Calculated properties

[binary-encounter-Bethe (BEB) theory on G0W0 levels//ωB97X-D3(BJ)] gaseous MoCpCl(CO), name: carbonylchloro(cyclopentadienyl)molybdenum (remark: not checked against measurements): total electron-impact ionization cross section at 50 eV = 23.2 Å², total electron-impact ionization cross section at 70 eV = 24.3 Å², total electron-impact ionization cross section at 100 eV = 23.6 Å², total electron-impact ionization cross section at 200 eV = 18.7 Å², total electron-impact ionization cross section at 500 eV = 11.0 Å², total electron-impact ionization cross section at 1000 eV = 6.65 Å²
[binary-encounter-Bethe (BEB) theory on G0W0 levels//ωB97X-D3(BJ)] gaseous Al(NMe2)2, name: bis(dimethylamido)aluminium (remark: not checked against measurements): total electron-impact ionization cross section at 50 eV = 20.1 Å², total electron-impact ionization cross section at 70 eV = 20.9 Å², total electron-impact ionization cross section at 100 eV = 20.0 Å², total electron-impact ionization cross section at 200 eV = 15.6 Å², total electron-impact ionization cross section at 500 eV = 9.02 Å², total electron-impact ionization cross section at 1000 eV = 5.43 Å²
[binary-encounter-Bethe (BEB) theory on G0W0 levels//ωB97X-D3(BJ)] gaseous Lu(OH)2, name: dihydroxolutetium (remark: not checked against measurements): total electron-impact ionization cross section at 50 eV = 8.02 Å², total electron-impact ionization cross section at 70 eV = 8.62 Å², total electron-impact ionization cross section at 100 eV = 8.71 Å², total electron-impact ionization cross section at 200 eV = 7.68 Å², total electron-impact ionization cross section at 500 eV = 5.29 Å², total electron-impact ionization cross section at 1000 eV = 3.59 Å²
[binary-encounter-Bethe (BEB) theory on Hartree-Fock orbitals with an ωB97M-V threshold] gaseous SeMePh, name: methyl(phenyl)selenium (remark: not checked against measurements): total electron-impact ionization cross section at 50 eV = 18.8 Å², total electron-impact ionization cross section at 70 eV = 19.6 Å², total electron-impact ionization cross section at 100 eV = 18.8 Å², total electron-impact ionization cross section at 200 eV = 14.6 Å², total electron-impact ionization cross section at 500 eV = 8.43 Å², total electron-impact ionization cross section at 1000 eV = 5.08 Å²
[binary-encounter-Bethe (BEB) theory on G0W0 levels//ωB97X-D3(BJ)] gaseous Al(NEt2)3, name: tris(diethylamido)aluminium (remark: not checked against measurements): total electron-impact ionization cross section at 50 eV = 44.8 Å², total electron-impact ionization cross section at 70 eV = 47.1 Å², total electron-impact ionization cross section at 100 eV = 45.5 Å², total electron-impact ionization cross section at 200 eV = 35.7 Å², total electron-impact ionization cross section at 500 eV = 20.7 Å², total electron-impact ionization cross section at 1000 eV = 12.5 Å²
[binary-encounter-Bethe (BEB) theory on G0W0 levels//ωB97X-D3(BJ)] gaseous OsCp2, name: bis(cyclopentadienyl)osmium (remark: not checked against measurements): total electron-impact ionization cross section at 50 eV = 32.2 Å², total electron-impact ionization cross section at 70 eV = 33.3 Å², total electron-impact ionization cross section at 100 eV = 31.9 Å², total electron-impact ionization cross section at 200 eV = 24.8 Å², total electron-impact ionization cross section at 500 eV = 14.4 Å², total electron-impact ionization cross section at 1000 eV = 8.68 Å²
[binary-encounter-Bethe (BEB) theory on G0W0 levels//ωB97X-D3(BJ)] gaseous TaO(OMe)2, name: dimethoxooxotantalum (remark: not checked against measurements): total electron-impact ionization cross section at 50 eV = 14.8 Å², total electron-impact ionization cross section at 70 eV = 16.0 Å², total electron-impact ionization cross section at 100 eV = 15.9 Å², total electron-impact ionization cross section at 200 eV = 13.1 Å², total electron-impact ionization cross section at 500 eV = 7.92 Å², total electron-impact ionization cross section at 1000 eV = 4.86 Å²
[binary-encounter-Bethe (BEB) theory on G0W0 levels//ωB97X-D3(BJ)] gaseous AlH(OiPr), name: hydrido(isopropoxo)aluminium (remark: not checked against measurements): total electron-impact ionization cross section at 50 eV = 13.6 Å², total electron-impact ionization cross section at 70 eV = 14.2 Å², total electron-impact ionization cross section at 100 eV = 13.7 Å², total electron-impact ionization cross section at 200 eV = 10.7 Å², total electron-impact ionization cross section at 500 eV = 6.22 Å², total electron-impact ionization cross section at 1000 eV = 3.75 Å²